{"formula": "Sn2SiGe3", "sg": "P3m1, No. 156", "xc": "DFT (PBEsol)", "lattice parameter along the a axis [Å]": 4.188, "unit-cell edge length c [Å]": 10.29, "calculated density [g/cm^3]": 5.137, "average nearest-neighbor distance ⟨dNN⟩ [Å]": 2.517, "shortest distance between non-H atoms [Å]": 2.393}
{"formula": "ordered W0.2Mo0.8C", "sg": "Amm2, No. 38", "xc": "DFT (PBEsol)", "lattice parameter along the a axis [Å]": 2.810, "unit cell dimension b [Å]": 14.47, "unit-cell edge length c [Å]": 5.009}